Hf3TaRh2 [P4/mmm] by DFT (PBEsol) -> resistivity at 300 K 25.9 μΩ cm
BaMgAg2 [R-3m] by DFT (PBEsol) -> resistivity at 300 K 15.9 μΩ cm
tetragonal SrCu₂ [I4₁/amd] by r2SCAN meta-GGA -> resistivity at 300 K 13.1 μΩ cm
hexagonal CaYPd₄Zn₂ [P6̄m2] by DFT (PBEsol) -> resistivity at 300 K 12.1 μΩ cm
In2AlP3 [P-3m1], -2% biaxial strain in the (0001) plane by r2SCAN meta-GGA -> resistivity at 300 K 51.2 μΩ cm
Ru2IrNi2Al5 [P4mm], +3% uniaxial strain along [100], other dimensions held by r2SCAN meta-GGA -> resistivity at 300 K 13.0 μΩ cm
rhombohedral Au₂CuSn [R3m] by DFT (PBEsol) -> resistivity at 300 K 12.7 μΩ cm
rhombohedral Hf₂NSe [R3m] by DFT (PBEsol) -> resistivity at 300 K 53.0 μΩ cm
La2ZnSi [Fm-3m], on the lattice of La2AgSi by r2SCAN meta-GGA -> resistivity at 300 K 47.4 μΩ cm
ScIr2In [Fm-3m] by r2SCAN meta-GGA -> resistivity at 300 K 7.7 μΩ cm
tetragonal LuCoIn₅ [P4/mmm] by r2SCAN meta-GGA -> resistivity at 300 K 14.2 μΩ cm
cubic Ba₂As [Fm3̄m] by DFT (PBEsol) (remark: doubtful: two programs disagree under PBEsol) -> resistivity at 300 K 64.0 μΩ cm
hexagonal LaHfAu₂Ga₂ [P6̄m2] by r2SCAN meta-GGA -> resistivity at 300 K 56.9 μΩ cm
rhombohedral Ga₂Al₃ [R3̄m] by DFT (PBEsol) -> resistivity at 300 K 5.2 μΩ cm
tetragonal CaAlIn [I4/mmm] by r2SCAN meta-GGA -> resistivity at 300 K 25.2 μΩ cm
cubic MgIrPtZn [F4̄3m] by DFT (PBEsol) -> resistivity at 300 K 3.5 μΩ cm
L12 PtCu₃ by r2SCAN meta-GGA -> resistivity at 300 K 3.2 μΩ cm [measured: resistivity 2.7 μΩ cm (ordered L1_2, 298 K, phonon part only, residual resistivity subtracted)]
Ta4WC2N3 [P3m1] by r2SCAN meta-GGA -> resistivity at 300 K 26.3 μΩ cm
face-centered cubic gold, +3% biaxial strain in the (111) plane by r2SCAN meta-GGA -> resistivity at 300 K 3.3 μΩ cm [measured: unstrained Au (Fm-3m): resistivity 2.2 μΩ cm (bulk value)]
orthorhombic La₂InSi₂ [Immm] by DFT (PBEsol) -> resistivity at 300 K 44.9 μΩ cm
cubic YScZnIn [F4̄3m] by r2SCAN meta-GGA (remark: doubtful) -> resistivity at 300 K 34.6 μΩ cm
CoPtSi4 [P4/mmm] by DFT (PBEsol) -> resistivity at 300 K 14.0 μΩ cm
MgWRu2 [P4/mmm] by r2SCAN meta-GGA -> resistivity at 300 K 15.3 μΩ cm
A15 Ti₃Pd by r2SCAN meta-GGA -> resistivity at 300 K 82.3 μΩ cm
NbMo7 [Im-3m] by r2SCAN meta-GGA -> resistivity at 300 K 4.9 μΩ cm
RuRh3 [Pmmm] by r2SCAN meta-GGA -> resistivity at 300 K 8.0 μΩ cm
cubic CaLi₂In [Fm3̄m] by DFT (PBEsol) -> resistivity at 300 K 34.6 μΩ cm
hexagonal V₄ZnC₂P [P6̄m2] by DFT (PBEsol) -> resistivity at 300 K 32.1 μΩ cm
orthorhombic TiNbAl [Imm2] by DFT (PBEsol) -> resistivity at 300 K 49.9 μΩ cm
tetragonal LaCoAl₅ [P4/mmm] by DFT (PBEsol) -> resistivity at 300 K 12.4 μΩ cm
trigonal HfNb₃V₂N₆ [P3m1] by r2SCAN meta-GGA -> resistivity at 300 K 37.9 μΩ cm
trigonal Zr₂PdPt₃Al₂ [P3m1], on the lattice of Zr2PdNi3Al2 by DFT (PBEsol) -> resistivity at 300 K 16.3 μΩ cm